compound; space group; case; theory; remark; result
Si-I; -; complex formed by O in an interstitial position and a substitutional C atom, in its lowest form at each charge; DD-r2SCAN; -; "lowest principal elastic dipole moment at charge 0 (positive sign: defect expands the lattice) -13.8 eV; P2 (q = 0), elastic dipole tensor eigenvalue with P1 ≤ P2 ≤ P3 (positive for expansion) -12.8 eV; maximum eigenvalue of the elastic dipole tensor Pij for q = 0 (positive = expansive) 1.1 eV"
4H-SiC; P6₃mc; Os at the Si position, in its lowest form at each charge; DD-r2SCAN; not checked against measurements; "lowest principal value of the force dipole tensor at defect charge q = +1, Fermi level at the top of the valence band (positive when it dilates the crystal) 4.1 eV; elastic dipole tensor, middle principal component, q = +1, EF at VBM, positive if the defect expands the lattice 9.5 eV; P1 in the +1 charge state for EF = Ev (elastic dipole principal values ordered P1 ≥ P2 ≥ P3, positive for dilatation of the crystal) 11.2 eV"